Computed values

formula; symmetry; case; functional; remark; distance between Rh and its 4 nearest Si neighbours [Å]; Rh–Si stretching force constant for the 4 nearest Si neighbors [eV/Å²]
3C-silicon carbide; F4̄3m; Rh_C, net charge +1 e; GGA-PBEsol; from a small supercell, whose images affect the defect strongly; 2.18; 16.7